| crystal | symmetry | method | valence-band separation E$_{v1}$ − E$_{v2}$ [eV] |
|---|---|---|---|
| C20H20N4 | P-1 | r2SCAN+rVV10 | 0.00 |
| rhombohedral TlY$_{3}$O$_{6}$ | R$\bar{3}$ | r2SCAN meta-GGA | 0.00 |
| triclinic C$_{14}$H$_{15}$IO$_{4}$S | P$\bar{1}$ | r2SCAN+rVV10 | 0.02 |
| monoclinic ordered Cs$_{0.25}$Rb$_{0.25}$K$_{0.5}$I | P2/m | r2SCAN+rVV10 | 0.00 |
| orthorhombic Cs$_{2}$Ag$_{2}$GeS$_{4}$ | Fddd | r2SCAN+rVV10 | 0.00 |
| triclinic C$_{22}$H$_{18}$O$_{8}$ | P$\bar{1}$ | r2SCAN+rVV10 | 0.02 |
| orthorhombic calcium erbium sulfide | Pnma | r2SCAN meta-GGA | 0.11 |
| rhombohedral ordered Cs$_{0.375}$Rb$_{0.5}$K$_{0.125}$Cl | R$\bar{3}$m | r2SCAN+rVV10 | 0.00 |